Simulation summary

HSE predicts that Eu2Cu2SiGe (P-6m2) (on the lattice of Ca2Cu2SiGe) (remark: doubtful: it relaxed to a cell whose proportions differ from the given one's by over 8%; without LO-TO splitting) has a highest optical phonon frequency at Γ of 312 1/cm. HSE gives orthorhombic Ag3PS4 (Pmn21) (+1.5% biaxial strain parallel to (001)) (remark: without LO-TO splitting) a highest optical phonon frequency at Γ of 543 1/cm. r²SCAN gives orthorhombic Al4N3As (Pmm2) (remark: without LO-TO splitting) a highest optical phonon frequency at Γ of 682 1/cm. GGA-PBEsol gives tetragonal TaCu2Al (P4/mmm) (remark: without LO-TO splitting) a highest optical phonon frequency at Γ of 295 1/cm.